Simulation summary

According to r²SCAN+rVV10, Mg2CdTe3 (P4_2/mmc) has a net magnetic moment μ of 0.00 μB/atom.
At the DFT (r2SCAN) level, Ba3Ga3Ge2TaO14 (P321) shows an E_form of -2.59 eV/atom.
At the DFT (r2SCAN) level, Ca4UON4 (I4/m) shows a calculated lowest direct bandgap of 1.75 eV.
According to HSE06+D3, ordered In0.25Al0.75Sb (I-42m) has a calculated lowest direct bandgap of 1.76 eV, a calculated band gap with SOC of 1.37 eV, a density ρ of 4.84 g/cm³ and a ΔE vs. competing phases of 2 meV atom⁻¹.